interstitially incorporated Ru in amorphous HfO2, in the 0 charge state, mean over the most stable site of each cell by DD-PBE0 on r²SCAN geometries (remark: not checked against measurements; a learned potential made the glass) => incorporation energy relative to an isolated Ru atom -2.56 eV
hydrogenated amorphous carbon (a-C:H) with 36% H (modelled as C96H54), one triplet O2 molecule, at one cell's lowest site, centred 2.88 Å from the nearest atom of the undisturbed glass, closest contact O to H 2.67 Å by r²SCAN on r²SCAN+rVV10 geometries (remark: not checked against measurements; the glass is a bond-switching model; the search can miss sites where the gas takes an electron or reacts; another electronic state may be lower) => solution energy (relative to the free gas, negative if bound) -0.12 eV
phosphosilicate glass with one P to eight Si (modelled as Si32P4O74), one triplet O2 molecule, at one cell's lowest site, centred 3.27 Å from the nearest atom of the undisturbed glass, closest contact O to O 3.20 Å by r²SCAN on r²SCAN+rVV10 geometries (remark: not checked against measurements; the glass is a bond-switching model; the search can miss sites where the gas takes an electron or reacts) => solution energy (relative to the free gas, negative if bound) -0.10 eV
H-free amorphous silicon oxycarbide with 9 at.% C (Si42C10O64 model), one Ar atom, min.-energy site, 1 cell, d(center–nearest atom) = 3.33 Å in pristine glass, min. contact d(Ar···O) = 3.33 Å by rev-vdW-DF2 on r²SCAN+rVV10 geometries (remark: not checked against measurements; the glass is a bond-switching model) => solution energy (relative to the free gas, negative if bound) -0.24 eV
W (space group Im-3m), interstitial S, most stable site, S next to 6 W, S taken from S2 gas by RPBE on rescaled r²SCAN geometries (remark: not checked against measurements) => solution energy without ZPE correction 5.40 eV, heat of solution with the ZPE correction calculated in r2SCAN 5.46 eV
TiAl3 (space group I4/mmm, no. 139), Ru-for-Ti substitution (RuTi) by RPBE on r²SCAN geometries (remark: not checked against measurements) => Ru impurity formation energy, referenced to bulk Ru and bulk Ti 0.08 eV
amorphous SiOCN with 11 at.% H (Si40O40N18C10H14 model), one CO molecule, min.-energy site, 1 cell, d(center–nearest atom) = 3.05 Å in pristine glass, min. contact d(C···H) = 2.34 Å by r²SCAN on r²SCAN+rVV10 geometries (remark: not checked against measurements; the glass is a bond-switching model; for the intact gas, which may also react with the glass) => solution energy (relative to the free gas, negative if bound) -0.15 eV
interstitially incorporated Li in amorphous La2Si2O7, charge +1, Fermi level at the gap centre, ⟨lowest-energy site⟩ averaged over the simulation cells by PBEsol on r²SCAN geometries (remark: not checked against measurements; a learned potential made the glass; the glass settled further in some cells) => E_sol (ref. bulk Li) -2.33 eV, incorporation energy relative to an isolated Li atom -4.01 eV